DFT results

When the bromine–yttrium neutral-atom pair in isolation (lowest-energy electronic solution found, vs. two non-interacting atoms) is calculated with scalar-relativistic CCSD(T) (remark: not checked against measurements), the energy relative to the separated atoms at R = 0.8 Å is 417.5 eV, the energy relative to the separated atoms at R = 0.9 Å is 273.0 eV, the energy relative to the separated atoms at R = 1 Å is 182.8 eV, the energy relative to the separated atoms at R = 1.1 Å is 123.5 eV, the energy relative to the separated atoms at R = 1.3 Å is 57.58 eV and the energy relative to the separated atoms at R = 1.4 Å is 38.59 eV.

We ran rev-vdW-DF2 with spin-orbit coupling on 3R-stacked bilayer MoS2 (AbA BcB) (under 2 GPa of vertical compressive stress, atomic planes lettered upward, capitals mark anions) (remark: not checked against measurements) and found that its energy of the valence band top at the Gamma point measured from the vacuum level above is -5.588 eV, its contribution of layer 1 from the bottom to the valence band maximum is 46 %, its contribution of layer 2 from the bottom to the valence band maximum is 54 %, its CBM at K vs. vacuum (top surface) is -4.523 eV, its wavefunction weight on layer 1 from the bottom at the conduction band edge E_c is 100 % and its wavefunction weight on layer 2 from the bottom at the conduction band edge E_c is 0.00 %.